Calculations on the gas-phase reaction Co(EtCp)2 → Co + [CH3][CH2][C]1[CH][CH][CH]([CH]2[CH][CH][CH][C]2[CH2][CH3])[CH]1 with RPBE//PBE0-D3(BJ) (remark: not checked against measurements; a ground state's spin is unsure) yield a ΔH_rxn at 298 K of 427.7 kJ mol⁻¹. Calculations on the gas-phase reaction Al(CH3CH(CH2)CH3)2(acac) → AlH(CH3CH(CH2)CH3)(acac) + CH3C(CH2)CH3 (acac: acetylacetonate) with CCSD(T)//PBE0-D3(BJ) (remark: the same calculation in ωB97M-V missed its lab check) yield a ΔH_rxn at 298 K of 104.2 kJ mol⁻¹. With ωB97M-V//ωB97X-D3(BJ), we obtain for the gas-phase abstraction Co(tmeda)Cl2 + H → Co(tmeda)Cl + HCl (tmeda: tetramethylethylenediamine) (remark: this method missed its lab check on transition metals' reaction enthalpies) a heat of reaction ΔH at 298 K of -21.5 kJ mol⁻¹, a Gibbs free energy of reaction at 100 °C and 1 bar of -40.5 kJ mol⁻¹, a Gibbs free energy of reaction at 200 °C and 1 bar of -45.0 kJ mol⁻¹, a Gibbs free energy of reaction at 300 °C and 1 bar of -49.3 kJ mol⁻¹ and a Gibbs free energy of reaction at 400 °C and 1 bar of -53.3 kJ mol⁻¹. With PBE0-D3(BJ), we obtain for the gas-phase reaction SiH3Me + NH3 → SiH3(NH2) + CH4 a heat of reaction at 298 K (ΔH, negative if exothermic) of -42.6 kJ mol⁻¹ and a ΔS of reaction at T = 298 K and p = 1 bar of 3 J/(mol K). With r²SCAN-D4//PBE0-D3(BJ), we obtain for the gas-phase reaction WO2F2 → WO2F + F a ΔH_rxn at 298 K of 593.1 kJ mol⁻¹. Calculations on the gas-phase reaction Si(CH3)3(OH) → Si(CH3)2(O) + CH4 with ωB97M(2)//PBE0-D3(BJ) (remark: not checked against measurements) yield a ΔH_rxn at 298 K of 158.6 kJ mol⁻¹. With PBE0-D3(BJ)//ωB97X-D3(BJ), we obtain for the gas-phase ligand exchange Pt(MeCp)(CH3)3 + SiH3N(CH3)2 → Pt(N(CH3)2)(MeCp)(CH3)2 + SiH3CH3 (remark: not checked against measurements) a heat of reaction ΔH at 298 K of 69.2 kJ mol⁻¹. Calculations on the gas-phase reaction GaMe2(OiPr) + H2O → GaMe(OH)(OiPr) + CH4 with r²SCAN-D4//PBE0-D3(BJ) (remark: not checked against measurements) yield a heat of reaction at 298 K (ΔH, negative if exothermic) of -75.8 kJ mol⁻¹. With CCSD(T)//PBE0-D3(BJ), we obtain for the gas-phase reaction TiCl3(OiPr) → TiHCl3 + Me2CO (remark: not checked against measurements) a heat of reaction at 298 K (ΔH, negative if exothermic) of 251.7 kJ mol⁻¹. Calculations on the gas-phase reaction ZrCl4 + H2O → ZrCl3(OH) + HCl with ωB97M(2)//PBE0-D3(BJ) (remark: not checked against measurements) yield a heat of reaction at 298 K (ΔH, negative if exothermic) of 11.0 kJ mol⁻¹. Calculations on the ligand-exchange reaction SiCl(CH₃)₃(g) + SiH₃N(CH₃)₂(g) → SiCl(CH₃)₂(N(CH₃)₂)(g) + SiH₃CH₃(g) with PBE0-D3(BJ)//ωB97X-D3(BJ) (remark: not checked against measurements) yield a heat of reaction ΔH at 298 K of -15.1 kJ mol⁻¹. With r²SCAN-D4//ωB97X-D3(BJ), we obtain for the gas-phase Cl/N(CH₃)₂ exchange between TaCl₅ and Al(N(CH₃)₂)3 yielding Ta(N(CH₃)₂)Cl₄ and Al(N(CH₃)₂)2Cl (remark: not checked against measurements) a heat of reaction ΔH at 298 K of -73.9 kJ mol⁻¹. With r²SCAN-D4//ωB97X-D3(BJ), we obtain for the gas-phase ligand exchange Pt(MeCp)(CH3)3 + SiH2Cl2 → PtH(MeCp)(CH3)2 + SiHCl2CH3 (remark: not checked against measurements) a heat of reaction ΔH at 298 K of -73.4 kJ mol⁻¹. Calculations on the gas-phase reaction Hf(tBu)4 → HfH(tBu)3 + Me2C=CH2 with PBE0-D3(BJ) (remark: not checked against measurements) yield a heat of reaction at 298 K (ΔH, negative if exothermic) of 103.2 kJ mol⁻¹ and a ΔS of reaction at T = 298 K and p = 1 bar of 210 J/(mol K). Calculations on the gas-phase reaction AlH2(Me-amd) → AlH + HMe-amd (HMe-amd: N,N'-dimethylacetamidine, Me-amd: N,N'-dimethylacetamidinate) with r²SCAN-D4//PBE0-D3(BJ) (remark: not checked against measurements) yield a ΔH_rxn at 298 K of 331.6 kJ mol⁻¹. Calculations on the gas-phase oxidative addition Rh(C2H4)(acac) + Si2H6 → Rh(C2H4)(SiH3)2(acac) (acac: acetylacetonate) with PW6B95-D3(BJ)//ωB97X-D3(BJ) (remark: the same calculation in ωB97M-V missed its lab check on transition metals' reaction enthalpies; the bond is only partly broken in the product) yield a heat of reaction ΔH at 298 K of -182.6 kJ mol⁻¹.